Calculated properties

We ran ωB97M-V//r2SCAN+rVV10 on the reaction O-H* + MoCp2H2 → O-MoH2(C5H5)* + CpH (MoCp2H2 = bis(cyclopentadienyl)dihydridomolybdenum) at a full inhibitor layer of acetic acid (bound by AcOH + OH* → C2H3O2* + H2O; 5.4 per nm²) on amorphous Al2O3 with 7.2×10¹⁴ OH/cm² (1.11 nm² cell) (remark: not checked against measurements; one patch of a glass that a learned potential made; the reference layer relaxed to a lower form; the slab has a lower form) and found that its transition-state energy referenced to the reactants at infinite separation is 3.81 eV, its barrier height measured from the adsorbed state is 4.55 eV, its change in transition-state energy due to the inhibitor (inhibited − uninhibited, most favorable site on each) is 2.87 eV, its energy change of reaction from isolated reactants to adsorbed products is 2.25 eV and its ΔE, separated reactants → separated products is 2.99 eV.
We ran rev-vdW-DF2//r2SCAN+rVV10 on the reaction [C5H8O2]H* + RuO4 → [C5H8O2]ORuO2(OH)* at a full inhibitor layer of pivalic acid (bound by tBuCOOH + NH2* → C5H9O2* + NH3; 3.4 per nm²) on amorphous Si3N4 with 4.3 NH2 and 4.3 NH per nm² (1.16 nm² cell) (remark: not checked against measurements; an unconfirmed saddle; its edge-sharing tetrahedra may be unusually reactive; one patch of a glass that a learned potential made; the slab has a lower form) and found that its transition-state energy referenced to the reactants at infinite separation is 0.96 eV.
We ran r2SCAN+rVV10 on the reaction MoO2Cl2 → MoO2Cl* + Cl* at a full inhibitor layer of acetic acid (bound by AcOH → C2H3O2* + ½ H2; 6.8 per nm²) on clean (0001) facet of Co (1.47 nm² cell) (remark: not checked against measurements; the top may be a constrained point on the way into the layer) and found that its transition-state energy referenced to the reactants at infinite separation is 0.08 eV.
When the reaction [C5H13O2Si]* + Ru(chd)(CO)3 → [C5H13O2Si]Ru(chd)(CO)2* + CO (Ru(chd)(CO)3 = tricarbonyl(1,3-cyclohexadiene)ruthenium) at a full inhibitor layer of trimethoxy(propyl)silane (bound by Si(nPr)(OMe)3 + H* → SiC5H13O2* + CH4O; 2.8 per nm²), less one molecule per cell, on amorphous SiO2 with 4.1 OH per nm² (1.45 nm² cell) is calculated with optB88-vdW//r2SCAN+rVV10 (remark: not checked against measurements; an unconfirmed saddle; one patch of a glass that a learned potential made; the slab has a lower form), the transition-state energy referenced to the reactants at infinite separation is 0.89 eV and the barrier height measured from the adsorbed state is 1.87 eV.
When the reaction [C6H5N]H* + RuCp2 → [C6H5N]Ru(C5H5)* + CpH (RuCp2 = bis(cyclopentadienyl)ruthenium) at a full inhibitor layer of aniline (bound by aniline → C6H6N* + ½ H2; 1.9 per nm²) on clean (0001) facet of Ru (1.57 nm² cell) is calculated with rev-vdW-DF2//r2SCAN+rVV10 (remark: not checked against measurements), the transition-state energy referenced to the reactants at infinite separation is 1.73 eV, the barrier height measured from the adsorbed state is 2.49 eV, the energy change of reaction from isolated reactants to adsorbed products is 1.01 eV and the ΔE, separated reactants → separated products is -0.06 eV.
We ran rev-vdW-DF2//r2SCAN+rVV10 on the reaction [Cl]* + Hf(NMe2)4 → NMe2* + [Cl]Hf(NMe2)3 (Hf(NMe2)4 = tetrakis(dimethylamido)hafnium) at a full inhibitor layer of trichloro(propyl)silane (bound by Si(nPr)Cl3 → SiC3H7Cl2* + Cl*; 2.0 per nm²) on clean (111) facet of Cu (1.48 nm² cell) (remark: not checked against measurements; from a constrained structure, not a true saddle) and found that its transition-state energy referenced to the reactants at infinite separation is 0.43 eV and its barrier height measured from the adsorbed state is 1.07 eV.
We ran optB88-vdW//r2SCAN+rVV10 on the reaction O-H* + HfCl4 → O-HfCl3* + HCl at a full inhibitor layer of bis(dimethylamino)dimethylsilane (bound by SiMe2(NMe2)2 + H* → SiC4H12N* + C2H7N; 1.7 per nm²) on amorphous HfO2 with 6.7 OH per nm² (1.19 nm² cell) (remark: not checked against measurements; one patch of a glass that a learned potential made) and found that its transition-state energy referenced to the reactants at infinite separation is -0.61 eV, its barrier height measured from the adsorbed state is 1.52 eV and its change in transition-state energy due to the inhibitor (inhibited − uninhibited, most favorable site on each) is 0.88 eV.
We ran rev-vdW-DF2//r2SCAN+rVV10 on the reaction Mo(CO)6 → Mo(CO)5* + CO* at a full inhibitor layer of methanesulfonic acid (bound by MeSO3H → CH3SO3* + ½ H2; 5.9 per nm²), less one molecule per cell, on clean (110) facet of Mo (1.54 nm² cell) (remark: not checked against measurements; an unconfirmed saddle; the reference layer relaxed to a lower form) and found that its transition-state energy referenced to the reactants at infinite separation is 0.77 eV, its barrier height measured from the adsorbed state is 1.16 eV and its change in transition-state energy due to the inhibitor (inhibited − uninhibited, most favorable site on each) is 5.40 eV.